When P on C's site next to Ti on Si's site in 4H-SiC (P63mc) (4H polytype, charge +1, C3v symmetry) is calculated with DFT (r2SCAN), the mean separation of the defect's phosphorus atom from 3 neighbouring silicon atoms is 2.158 Å and the total spin magnetic moment is 0 μB.